Calculated properties

Crystal, Case, Theory, Remark, Result
tetragonal tin monoxide, "complex of the H interstitial and the H interstitial (Hᵢ–Hᵢ), charge 0, C4v symmetry, local vibrational mode: the 3rd highest of 3, mainly a rattling of the whole H2 molecule, 2-fold degenerate", r²SCAN, -, "mode kinetic energy fraction on one of the two defect H atoms 0.60; fractional contribution to the mode's kinetic energy from the defect's other hydrogen atom 0.17; largest single-atom fractional contribution to the kinetic energy of the mode among 4 nearby oxygen atoms 0.05; fraction of the mode's kinetic energy on a nearby O atom (2nd largest contribution among 4 such atoms) 0.05; modal KE fraction (nearby O, 3rd highest value of 4) 0.05; fraction of the mode's kinetic energy on a nearby O atom (4th largest contribution among 4 such atoms) 0.05"
amorphous HfO₂ with 6.7 F atoms/nm², "Cl atom (bonded to Hf, and to Hf of the surface) of intact adsorbed HfCl4, coverage 0.84 per nm²", r2SCAN on r2SCAN+rVV10 geometries, "one small patch, and a learned potential made the glass; the surface is metastable, as it has a lower form; a bond of the surface opens", "net Bader charge of the chlorine atom in the ground state -0.67 e; Bader charge on Cl in the core-hole state, including the charge of the hole 0.04 e; screening electrons gained by the adsorbate with the core hole (Bader count, which overstates charge transfer) 0.16"